First-principles data

According to r2SCAN, a Ga atom (bonded to 4 O; 3.73 Å from the defect) at an O vacancy holding two H (charge 0; as two H on metals; the missing O was bonded to 2 In and 2 Ga; nearest metals Ga at 1.8 Å, In at 2.3 Å, Ga at 2.5 Å, In at 2.6 Å and Ga at 3.5 Å) in amorphous In-Ga oxide (In:Ga = 3:1) (remark: such values missed their lab check; a learned potential made the glass) has a ⁷¹Ga quadrupolar coupling constant C_Q of -10.9 MHz and an asymmetry parameter η of the electric field gradient tensor of 0.47.

According to optB88-vdW//rev-vdW-DF2, Hacac adsorbed on Co/Si-terminated CoSi2(110) (Hacac: acetylacetone (enol)) (remark: the same calculation in rev-vdW-DF2 missed its lab check on binding energies) has a G_ads (harmonic), 10 Pa, 200 °C of -0.08 eV, a G_ads (harmonic), 10 Pa, 300 °C of 0.26 eV and a G_ads (harmonic), 10 Pa, 400 °C of 0.58 eV.